DFT results

compound; theory; barrier height for holes going from ZrO2 to Ca2PI [eV]; barrier height for electrons going from Ca2PI to ZrO2 [eV]
P42/nmc ZrO2(101) on R-3m Ca2PI(0001); r2SCAN+rVV10 with HSE06 band edges; -2.24; 1.13